{"compound": "NbSbTa", "space_group": "P4/nmm", "system": "(001) surface", "method": "r2SCAN", "surface energy [J/m²]": 0.13}
{"compound": "Al2AsGa3O10", "space_group": "C2/m", "method": "r2SCAN+rVV10", "average volume per atom [Å³/atom]": 10.7}
{"compound": "Mg2CuZn3", "space_group": "P63/mmc", "system": "(10-10) surface, slab: large", "method": "RPBE", "H adsorption energy (RPBE) [eV]": 0.01, "E_ads of CH3 (RPBE) [eV]": 0.94, "RPBE adsorption energy difference ΔE_H − ΔE_CH3 [eV]": -0.93}
{"compound": "Au2Ta3W2", "space_group": "I4/mmm", "system": "(001) surface", "method": "r2SCAN", "ΔE_ads of undissociated H2O at the r²SCAN level [eV]": -0.25}
{"compound": "stannite Cu2HgSiTe4", "method": "r2SCAN", "compression modulus [GPa]": 54}
{"compound": "triclinic LiO5PV", "method": "r2SCAN+U", "net magnetization [μ_B/atom]": 0.00}
{"compound": "HfOS", "space_group": "P4/nmm", "method": "HSE06", "theoretical E_g [eV]": 1.99}
{"compound": "AlKO12Pb5", "space_group": "C2/m", "method": "r2SCAN", "mass per unit volume [g/cm³]": 7.43, "energy above the lowest-energy combination of other phases [meV atom⁻¹]": 44, "energy of cohesion [eV per atom]": 4.09}
{"compound": "InO3Sc", "space_group": "Ibca", "method": "r2SCAN", "theoretical E_g [eV]": 3.20}
{"compound": "D019 GaMn3", "method": "r2SCAN", "average volume per atom [Å³/atom]": 14.5}
{"compound": "Ga6K2Sb4Sn7", "space_group": "F-43m", "method": "r2SCAN+rVV10", "formation enthalpy [eV per atom]": -0.16}
{"compound": "NaLiSnTe2", "space_group": "Pnma", "system": "(100) surface", "method": "r2SCAN+rVV10", "surface energy [J/m²]": 0.29}
{"compound": "C14Cs3", "space_group": "C2/m", "method": "r2SCAN", "net magnetization [μ_B/atom]": 0.00}
{"compound": "LiMg5NbO8", "space_group": "Immm", "method": "HSE06", "formation enthalpy [eV per atom]": -2.69}
{"compound": "TaW", "space_group": "Fd-3m", "method": "r2SCAN", "net magnetization [μ_B/atom]": 0.00}
{"compound": "Al7Cr8O48Sb8Tl", "space_group": "Cmm2", "method": "r2SCAN+U", "mass per unit volume [g/cm³]": 5.78, "energy above the lowest-energy combination of other phases [meV atom⁻¹]": 46}